orthorhombic CsCoPdF5 in Imma, No. 74; r2SCAN+rVV10; largest local moment: 2.61 μ_B; volume magnetization μ0M: 0.28 T; magnetic energy difference ΔE = E_other − EFM (lowest-energy other order): 9 meV per magnetic atom
tetragonal Ti2WCrOs4 in I4/mmm, No. 139; r²SCAN; largest local moment: 2.91 μ_B; volume magnetization μ0M: 0.33 T; magnitude of the spin polarisation P at the Fermi energy: 43 %; magnetic energy difference ΔE = E_other − EFM (lowest-energy other order): 152 meV per magnetic atom
tetragonal CsNa2Mn3As3 in P4/nmm, No. 129; r²SCAN; largest local moment: 3.98 μ_B; volume magnetization μ0M: 0.00 T; magnitude of the spin polarisation P at the Fermi energy: 0.0 %; magnetic energy difference ΔE = E_other − EFM (lowest-energy other order): -381 meV per magnetic atom
TlFeCl3F in Pm; HSE; largest local moment: 3.93 μ_B; volume magnetization μ0M: 0.00 T; magnetic energy difference ΔE = E_other − EFM (lowest-energy other order): -49 meV per magnetic atom